(10-11) ruthenium grain boundary
functional: PET-MAD (a learned potential)
interfacial energy of the grain boundary: 0.398 J m-2
excess free volume: 0.0685 angstrom